| crystal | space group | case | theory | remark | result |
|---|---|---|---|---|---|
| ZrO2:Sc,F (P21/c monoclinic) with 3.12% cation-site Sc and 1.56% anion-site F | - | stress-free, one quasi-random Zr31ScO63F cell | HSE06 on r²SCAN+rVV10 geometries | not checked against measurements | calculated Eg (counting any defect levels) 5.24 eV |
| the aqueous cleavage of the Si-H bond of Si(GeH3)F2-H (a cluster model of SiGe) by OH⁻ | - | 3 further explicit waters, etchant at 1 mol/L, associative path | ωB97M-V/C-PCM//B3LYP-D4 | this method missed its lab check; no saddle was found, so a constrained structure stands in for it | free energy of TS1 (Si–O formation with H transfer) relative to the isolated reactants at 25 °C 36.7 kJ/mol |
| gaseous RuHCl | - | name: chlorohydridoruthenium | ωB97X-D3(BJ) | a ground state's spin is unsure | distance between Ru and H 1.679 angstrom; distance between Ru and Cl 2.262 angstrom; Cl-Ru-H bond angle 156 ° |
| HCl adsorbed on Si-terminated tetragonal MoSi2(112) precovered with 9.7 F per nm² | - | 1.24 nm² cell | RPBE//rev-vdW-DF2 | the same calculation in rev-vdW-DF2 missed its lab check on clean surfaces; the surface itself rearranges; may include a further rebuilding of the surface | adsorption energy E_ads (negative = bound) 0.08 eV; weakening of adsorption relative to the clean surface (positive if weaker) 0.07 eV |
| the gas-phase ion-pair formation e⁻ + C2H5Br → CH2BrCH2⁺ (rearranged) + H⁻ + e⁻ | - | parent molecule: bromoethane | r²SCAN-D4//ωB97X-D3(BJ) | not checked against measurements | thermochemical onset at 0 K 11.07 eV |
| low-density non-crystalline InGaZnO4 (mass density 4.75 g/cm³) | - | O atom (bonded to 1 In and 2 Zn; 2.95 Å from the defect) at an O vacancy (charge +2; the missing O was bonded to 1 Ga and 2 Zn; nearest metals Ga at 2.5 Å, Zn at 2.8 Å, Zn at 2.9 Å, In at 3.0 Å and Ga at 3.7 Å) | DFT (r2SCAN) | not checked against measurements; a learned potential made the glass; without the cell's charged background, about 0.2 eV higher per unit of positive charge; with the core hole its sign may differ | initial-state O 1s binding energy relative to the average for oxygen in the defect-free film -0.11 eV; O 1s binding energy shift in the initial-state approximation, relative to the same atom without the defect 0.43 eV |
| (32-51) twin boundary in WC-type WC | - | - | DFT (r2SCAN) | a lower structure may exist | d_min(C-C) 2.59 angstrom; shortest C–W interatomic distance 1.99 angstrom; d_min(W-W) 2.68 angstrom |
| silicon (100) (clean p(2×2) buckled-dimer starting surface, added chlorine coverage 10.2 nm⁻²) | - | one impact of a neutral 25 eV Ar atom, incident along the normal, aimed at a point 0.1 Å from the highest Si atom, on a line that passes 1.85 Å from Cl 1.0 Å above the top and 0.10 Å from Si at the top, slab at 0 K | r²SCAN molecular dynamics | not checked against measurements; one trajectory, not a mean | reflected Ar kinetic energy 1.42 eV; fraction of incident energy retained by the reflected Ar 5.7 %; final polar angle of the scattered Ar atom relative to the surface normal 23 °; deflection angle of the reflected Ar from its incoming direction 157 °; kinetic energy of the SiCl2 ejected from the front 0.84 eV; exit angle of the SiCl2 ejected from the front (from the normal) 5 degrees |
| isolated Ag⁰–La⁰ atom pair | - | lowest electronic state found, relative to the separate atoms | scalar-relativistic CCSD(T) | not checked against measurements | interaction energy at a separation of 0.6 Å 1970.0 eV; interaction energy at a separation of 0.7 Å 1148.4 eV; interaction energy at a separation of 0.8 Å 714.4 eV; interaction energy at a separation of 0.9 Å 445.5 eV; interaction energy at a separation of 1 Å 276.4 eV; interaction energy at a separation of 1.1 Å 172.9 eV |
| one Sr atom on free-standing pristine hexagonal bilayer SiO2 | - | - | r²SCAN+rVV10 | this method missed its lab check | binding energy at the most stable site, relative to the free atom (positive = bound) 0.46 eV; energy of the transition state for crossing the sheet, with the free atom as zero 1.21 eV; energy at the most stable site relative to bulk Sr 1.51 eV; E_f of the penetration transition state (μ_Sr = bulk Sr) 3.19 eV |
| zincblende Si0.5Ge0.5 | No. 216 | tantalum replacing silicon (Ta(Si)), an ordered alloy, in its lowest form at each charge | hybrid DFT (HSE06) | not checked against measurements | CTL (0/-1) referenced to the valence band edge, cell volume changed hydrostatically by -1.5% 0.630 eV; CTL (0/-1) referenced to the valence band edge, cell volume changed hydrostatically by +1.5% 0.624 eV; ε(0/-1) − E_VBM at -2% (001) biaxial strain, lowest-energy orientation 0.604 eV; ε(0/-1) − E_VBM at +2% (001) biaxial strain, lowest-energy orientation 0.499 eV; (0/-1) charge transition level above the VBM at -1% strain under uniaxial stress along [110], most favorable defect orientation 0.576 eV; (0/-1) charge transition level above the VBM at +1% strain under uniaxial stress along [110], most favorable defect orientation 0.594 eV |
| NiCl2(10-14) with one added NiCl2 unit | - | reaction Ni(CO)* + 2 Cl* → NiCl2(CO)(g) at the added Ni atom (originally bonded to 4 Cl), 1.44 nm² cell | r²SCAN+rVV10 | not checked against measurements; another spin state is close in energy | energy to desorb the etch product 1.77 eV |